Crystal, Space group, Case, Method, Result, experiment
γ-Mg2GeO4, -, start: r²SCAN, G0W0 from r2SCAN, lowest direct QP gap from one-shot GW starting from r2SCAN 6.58 eV; smallest vertical gap minus band gap by single-shot GW on r2SCAN orbitals 0.00 eV, "Mg2GeO4 (spinel, Fd-3m): optical gap = 5.1 eV (film, spectroscopic ellipsometry)"
Cu4ZrCa2, R-3m, -, PBEsol with the coupling to phonons, Sommerfeld constant γ 14.52 mJ/(mol K²), -
MnV2O7, P-1, -, r2SCAN+U, heat of formation -2.12 eV atom⁻¹, -
MnNi2Cu, I4/mmm, -, DFT-PBE, net magnetization 0.00 Bohr magnetons per atom, -
double perovskite WFeBa2O6, Fm-3m, -, r2SCAN+U, density 7.45 g/cm^3; E_compound − E_competing phases -49 meV per atom, -
ThBr2F2, Cmcm, -, r2SCAN+rVV10, density 6.75 g/cm^3; cohesive energy (E_coh) 5.43 eV atom⁻¹, -
BiInSe3, R3m, -, DFT-HSE06, computed minimum direct band gap 1.27 eV, -
GaInNiS4, P3m1, -, DFT-r2SCAN, density 4.10 g/cm^3; E_compound − E_competing phases 35 meV per atom; cohesive energy (E_coh) 3.78 eV atom⁻¹, -